DFT results

1. orthorhombic Ni<sub>2</sub>Si [#62], suspended 0.57 nm diameter [010]-oriented nanowire, 9 atoms per unit cell, composition Ni<sub>6</sub>Si<sub>3</sub>: r2SCAN (remark: this method missed its lab check on elements' work functions) Φ 4.55 eV
2. orthorhombic TiSi<sub>2</sub> [#70], freestanding 2.98-nm-thick (001)-oriented thin film, 14-atomic-layer slab, axes chosen so that a < b < c: RPBE on rescaled r2SCAN geometries (remark: this method missed its lab check on elements' work functions) Φ 3.51 eV